First-principles data

compound; system; theory; remark; calculated HOMO–LUMO gap of the doped supercell over the sampled k-points [eV]
P6_3mc AlN with a substitutional S_N concentration of 6.7×10²⁰ cm⁻³ (1.39% of N sites); neutral dopant superlattice, lattice fixed at the undoped r2SCAN value, Cs site, without SOC; r2SCAN meta-GGA; "not checked against measurements; other states lie between the host-like edges"; 0.836
2H-MoTe2 (P63/mmc) substitutionally doped with rhenium to 2.6×10²⁰ cm⁻³ (2% of the molybdenum sites); bulk layered host, neutral dopants in periodic supercell geometry, lattice held at undoped r2SCAN+rVV10 values, site sym. mm2, w/o SOC; TASK on r²SCAN+rVV10 geometries; "not checked against measurements; another form is close in energy, and other methods may prefer it; other states lie between the host-like edges"; 0.451
Si3Ge (P-4m2) with S on 6.25% of the Ge sites (7.5×10²⁰ cm⁻³); ordered alloy, periodic array of neutral dopants, at the undoped r2SCAN lattice, no spin-orbit coupling; HSE06 on r²SCAN geometries; "not checked against measurements; a negative gap means that bands overlap; its carriers are neither clearly free nor bound"; -0.055
GaN (P63mc) with As on 1.39% of the N sites (6.1×10²⁰ cm⁻³); periodic array of neutral dopants, at the undoped r2SCAN lattice, no spin-orbit coupling; r2SCAN meta-GGA; "not checked against measurements; other states lie between the host-like edges"; 2.084